At the PBE0 level, delafossite CuFeO2 (R-3m) shows a calculated minimum vertical gap between the valence and conduction bands of 2.58 eV.
According to HSE06, LaRb2Se4U (P2/m) has a calculated minimum vertical gap between the valence and conduction bands of 1.15 eV.